Within DFT-r2SCAN, a (100) film of La2Pd2Sn (about 12 Å thick (on the ordered crystal's own axes), with Y for the outermost La) is found to have an average DOS within approximately ±0.2 eV of the Fermi level of 0.485 states/eV per atom.

Within DFT-r2SCAN, a neutral O interstitial in SrCuO6I in P312 (27-atom cell) (remark: doubtful: two programs disagree under PBEsol) is found to have a net spin magnetization integrated over the cell of 6 μB and a max. atomic spin moment ms of 1.019 μB.

Within optPBE-vdW, orthorhombic BNi in Pnma is found to have an average DOS within approximately ±0.4 eV of the Fermi level of 0.442 states/eV per atom.

A silver atom occupying a cadmium lattice site (Ag_Cd) (site 2 of 2) in rhombohedral AcBiCd₂O₆ in R3 (1 in 6) was studied in r2SCAN+D3(BJ), where its substitutional energy equals 2.99 eV.

monoclinic Hf₂PdSi₂ (1 0 0) in C2/m (17.9 Å film) was studied in DFT-r2SCAN, where its γ_surf equals 2.15 J/m².

cubic ordered Ba₀.₅Sr₀.₂₅Ca₀.₂₅ (1 1 0) in F-43m (16.6 Å film) was studied in DFT-HSE06, where its WF equals 2.54 eV.

Within r2SCAN+D3(BJ), a neutral vacant selenium site (Va_Se) (site 4 of 7) in triclinic S₃Se₇Sn₃Zr₂ in P1 (30-atom cell, from the pure elements) is found to have a defect formation enthalpy ΔHf of 1.26 eV.

Within SevenNet-0 (machine-learned potential), tetragonal CrMnTiV (1 1 0) in P4mm (6.1 Å film) is found to have a γ_surf of 2.65 J/m².